First-principles data

N on O's site with added H near the interface of amorphous Al2O3 on bixbyite In2O3(001), 2.5 Å into the bixbyite In2O3 from interface 1 / TASK (remark: one site in one model; one charge is only metastable; the passivant doesn't stay bonded at the defect; its depth differs with its charge; the same calculation in HSE06 missed its lab check) / thermodynamic charge transition level ε(+2/+1) above the valence-band maximum of bixbyite In$_{2}$O$_{3}$ -0.44 eV